1. InP, Si_In–V_P complex, net charge 0 e: DFT (r2SCAN) (remark: such values missed their lab check, which had only other elements; one k-point can split like atoms by about 0.3 eV) initial-state In 3d core-level shift (CLS) in binding energy vs. pristine bulk, mean over 2 atoms 2.8 Å from the defect centre 0.32 eV, initial-state P 2p core-level binding energy shift relative to the pristine crystal for an atom 3.0 Å from the defect center 0.18 eV, initial-state P 2p core-level shift (CLS) in binding energy vs. pristine bulk, mean over 2 atoms 3.1 Å from the defect centre 0.20 eV, initial-state In 3d core-level binding energy shift relative to the pristine crystal for an atom 3.4 Å from the defect center 0.70 eV, initial-state P 2p core-level shift (CLS) in binding energy vs. pristine bulk, mean over 2 atoms 4.1 Å from the defect centre 0.10 eV, initial-state In 3d core-level shift (CLS) in binding energy vs. pristine bulk, mean over 2 atoms 4.2 Å from the defect centre 0.08 eV